Simulation summary

Calculations on O10Ti2Zr3 [I4/mmm, No. 139] (at 3 GPa) with DFT-PBE (remark: doubtful) yield a hole conductivity effective mass (directional harmonic mean) of 0.651 m_0.